DFT-PBE gives Ti4Si3C (space group Fmmm) (remark: doubtful: it includes the strain energy of another functional's geometry) an E_f of -0.14 eV atom⁻¹.
PBE+U predicts that TaMn2Na3O6 (space group No. 70) has an E_f of -2.41 eV atom⁻¹.